formula, space group, method, result
Cl8In2Mn3, "C2/m, No. 12", r2SCAN+U+rVV10, energy separation to the next valence band of the same spin 0.03 eV
As2IrRbRu, "I-4m2, No. 119", DFT (r2SCAN), volume 22.9 Å³/atom
CuGa3Sr2, "Fmmm, No. 69", DFT (r2SCAN), ⟨V_Bader⟩(Sr) 20.3 Å^3; ⟨V_Bader⟩(Cu) 23.6 Å^3; ⟨V_Bader⟩(Ga) 28.0 Å^3
HfP4Pd4Zr2, "Pm, No. 6", DFT (r2SCAN), minimum Pd–P interatomic distance 2.38 angstrom; minimum Zr–P interatomic distance 2.58 angstrom; minimum Hf–P interatomic distance 2.66 angstrom
AcK2O4Tl, "P2/m, No. 10", DFT (r2SCAN), ⟨V_Bader⟩(K) 19.3 Å^3; ⟨V_Bader⟩(Tl) 18.0 Å^3; ⟨V_Bader⟩(Ac) 21.6 Å^3; ⟨V_Bader⟩(O) 16.3 Å^3
GdH6NaRh, "F-43m, No. 216", DFT (r2SCAN), Re ε_r at 633 nm wavelength 0.30; absorptive part ε_2 of the complex permittivity for 633 nm light 2.8
AgSSeY, "Cmm2, No. 35", DFT (r2SCAN), convex hull distance ΔE_hull 21 meV/atom; cohesion energy 4.61 eV per atom; calculated density 5.51 g/cm3
K4PaPu3O12, I4/mmm, DFT (r2SCAN), magnetic moment per atom 0.15 μ_B/atom
FeSeO4, Pmn21, r2SCAN+U, volume 12.2 Å³/atom
Ge3Mn2O8, "C2/m, No. 12", r2SCAN+U, ⟨V_Bader⟩(Mn) 11.0 Å^3; ⟨V_Bader⟩(Ge) 6.1 Å^3; ⟨V_Bader⟩(O) 12.4 Å^3
CrCo3P4, Pm, DFT (r2SCAN), ħω_p 1.59 eV; root-mean-square Fermi velocity 2.00 ×10⁵ m/s; λ × ρ_0 43.6 ×10⁻¹⁶ Ω m²; min. plasma freq. 0.98 eV; plasma frequency along the direction where it is highest 2.20 eV; best-axis ρλ 24.6 ×10⁻¹⁶ Ω m²
K3Nd3PaS8, "R-3m, No. 166", r2SCAN+rVV10 shifted to the HSE06 gap, long-wavelength index of refraction 2.11; high-frequency dielectric constant 4.47; refractive index at 589 nm 2.09; optical birefringence (λ → ∞) 0.164; double refraction for 589 nm light 0.095; lowest photon energy with direct absorption coefficient α_dir ≥ 1 μm⁻¹ 1.89 eV
AsSbSr2Zn, "Cmc21, No. 36", r2SCAN+rVV10, ⟨V_Bader⟩(Sr) 20.9 Å^3; ⟨V_Bader⟩(Zn) 18.5 Å^3; ⟨V_Bader⟩(Sb) 44.9 Å^3; ⟨V_Bader⟩(As) 40.9 Å^3
Ca7Cr2Mn6O23Sr, "P1, No. 1", r2SCAN+U shifted to the HSE06 gap, calculated absorption onset relative to the band gap 0.04 eV; lowest photon energy with direct absorption coefficient α_dir ≥ 10 μm⁻¹ 1.73 eV; direct optical absorption coefficient α at λ = 589 nm 2.5 per μm; theoretical maximum power conversion efficiency of a 0.5 μm thick solar cell from direct absorption 27.4 %
Hf2IrPd, C2/m, DFT (r2SCAN), electric field gradient V_zz at Pd 7.11 ×10²¹ V/m²; EFG asymmetry parameter η at the Pd site 0.72; Pd NQCC (absolute value) 113 MHz; highest nuclear quadrupole resonance frequency of palladium 31.4 MHz
Ba2Au3In4Ge, P-4m2, DFT (r2SCAN), average Ba Bader charge 1.31 e; average Au Bader charge -1.11 e; average In Bader charge 0.32 e; average Ge Bader charge -0.57 e